{"formula": "MgO", "sg": "Fm-3m", "case": "Ti on Mg's site next to a vacancy of Mg, in its lowest form at each charge", "xc": "DD-r2SCAN", "remark": "not checked against measurements", "transition level above valence band (-1/-2) [eV]": 6.89, "pressure coefficient of the transition level's height above the valence band (-1/-2) [meV/GPa]": 30, "pressure coefficient of the transition level's depth below the conduction band (-1/-2) [meV/GPa]": 35}
{"formula": "AlN", "case": "Be_Al–Mg_Al pair, most stable geometry for each charge state", "xc": "r2SCAN", "remark": "the pair may not be bound; its two charges lie on unlike sites or axes; not checked against measurements", "transition level above valence band (-1/-2) [eV]": 1.21, "pressure coefficient of the transition level's height above the valence band (-1/-2) [meV/GPa]": 5, "pressure coefficient of the transition level's depth below the conduction band (-1/-2) [meV/GPa]": 38}
{"formula": "tetragonal Al2AsSb", "sg": "P-4m2, No. 115", "case": "Re_Al defect, ordered alloy", "xc": "G0W0@r2SCAN + r2SCAN+rVV10 relaxation energies", "remark": "spin-orbit coupling matters here, and is left out; less sure for a partly filled d or f shell; not converged with the cell's size; not checked against measurements", "transition level above valence band (+1/0) [eV]": 0.64}
{"formula": "AsGa", "case": "Fe_i defect, total magnetic moment 4 μB for q = +2 and 3 μB for q = +1, metastable configuration at q = +2", "xc": "DD-r2SCAN", "remark": "one charge would lose its carrier to a band", "transition level above valence band (+2/+1) [eV]": -0.06, "transition level below conduction band (+2/+1) [eV]": 1.40}
{"formula": "monoclinic Al7N8Sc", "sg": "Cm, No. 8", "case": "Ce_Al defect, chemically ordered alloy, 2a site, 4 N neighbors, mean bond length 1.91 Å", "xc": "DD-RSH-CAM", "remark": "less sure for a partly filled d or f shell; not checked against measurements", "transition level above valence band (+1/0) [eV]": 3.08, "transition level below conduction band (+1/0) [eV]": 2.92, "transition level above valence band (0/-1) [eV]": 5.67, "transition level below conduction band (0/-1) [eV]": 0.33}
{"formula": "alpha-quartz O2Si", "case": "Ag_Si defect, total magnetic moment 1 μB for q = -2 and 0 μB for q = -3, metastable configuration at q = -3", "xc": "HSE06", "remark": "an unsure charge correction", "transition level above valence band (-2/-3) [eV]": 6.22, "transition level below conduction band (-2/-3) [eV]": 1.60}
{"formula": "one excess Co atom in amorphous Si-rich silicon nitride (SiN) hydrogenated to 13 at.% H", "case": "ground-state site in each structural model, averaged over models", "xc": "r2SCAN+rVV10 on r2SCAN geometries", "remark": "not checked against measurements; the glass is a bond-switching model; charge or spin leaves the guest in some cells; an electronic state is unsure; inside a band", "transition level above valence band (+3/+2) [eV]": -0.49}
{"formula": "orthorhombic HfO2", "sg": "Pca2_1, No. 29", "case": "La_Hf–N_O pair, most stable geometry for each charge state", "xc": "HSE06", "remark": "not checked against measurements", "transition level above valence band (+2/+1) [eV]": 1.83, "pressure coefficient of the transition level's height above the valence band (+2/+1) [meV/GPa]": 1, "pressure coefficient of the transition level's depth below the conduction band (+2/+1) [meV/GPa]": 8}
{"formula": "alpha-Al2O3", "sg": "R-3c, No. 167", "case": "Pt_i defect, total magnetic moment 1 μB for q = -1 and 0 μB for q = -2, metastable configuration at q = -2", "xc": "HISS", "remark": "one charge is never the lowest (negative U); this method missed its lab check", "transition level above valence band (-1/-2) [eV]": 6.66, "transition level below conduction band (-1/-2) [eV]": 2.78}
{"formula": "orthorhombic O3PbZr", "case": "Pt_i defect", "xc": "r2SCAN with HSE06 band edges", "remark": "a lower state may be missing; spin-orbit coupling matters here, and is left out; less sure for a partly filled d or f shell; the host's gap is unsure", "transition level above valence band (+2/0) [eV]": 1.93, "transition level below conduction band (+2/0) [eV]": 1.93, "transition level above valence band (0/-2) [eV]": 3.19, "transition level below conduction band (0/-2) [eV]": 0.67, "transition level above valence band (-2/-4) [eV]": 3.47, "transition level below conduction band (-2/-4) [eV]": 0.38}
{"formula": "cubic AlP", "case": "Cu_Al defect", "xc": "r2SCAN with HSE06 band edges + a polaron self-interaction correction", "remark": "less sure for a partly filled d or f shell; this method missed its lab check", "transition level above valence band (-1/-2) [eV]": 1.64, "transition level below conduction band (-1/-2) [eV]": 0.64}
{"formula": "cubic Al3As4In", "sg": "P-43m, No. 215", "case": "Nb_Al defect, ordered alloy", "xc": "HSE06", "remark": "less sure for a partly filled d or f shell; a charge may not be stable", "transition level above valence band (+2/+1) [eV]": 0.05, "transition level below conduction band (+2/+1) [eV]": 2.10}
{"formula": "HfO4Zr", "sg": "P2_1, No. 4", "case": "Ag_Zr defect, ordered alloy", "xc": "G0W0@r2SCAN + r2SCAN relaxation energies", "remark": "less sure for a partly filled d or f shell; the host's gap may be too narrow; not converged with the cell's size; not checked against measurements", "transition level above valence band (+1/0) [eV]": 0.81, "transition level above valence band (0/-1) [eV]": 1.11, "transition level above valence band (-1/-2) [eV]": 1.83, "transition level above valence band (-2/-3) [eV]": 2.88}
{"formula": "cubic AlAs8Ga7", "sg": "F-43m, No. 216", "case": "C_i defect, ordered alloy", "xc": "DD-RSH-CAM", "remark": "a lower state may be missing; spin-orbit coupling matters here, and is left out; this method missed its lab check", "transition level above valence band (+1/0) [eV]": 0.34, "transition level below conduction band (+1/0) [eV]": 1.37, "transition level above valence band (0/-1) [eV]": 1.05, "transition level below conduction band (0/-1) [eV]": 0.66}
{"formula": "cubic MgSe8Zn7", "sg": "F-43m, No. 216", "case": "Si_i defect, ordered alloy", "xc": "DD-RSH-CAM", "remark": "a lower state may be missing; the guest may have taken a host atom's site; this method missed its lab check", "transition level above valence band (+4/+2) [eV]": 1.11, "transition level below conduction band (+4/+2) [eV]": 2.09}
{"formula": "cubic S3SeZn4", "sg": "P-43m, No. 215", "case": "H_Se defect, ordered alloy", "xc": "G0W0@r2SCAN + r2SCAN relaxation energies", "remark": "the host's gap may be too narrow; not converged with the cell's size; not checked against measurements", "transition level above valence band (+1/-1) [eV]": 2.57}